Computed values

formula	space group	method	remark	calculated band gap [eV]
MgMnO3	Cmcm	hybrid DFT (HSE06)	not the ground state	2.77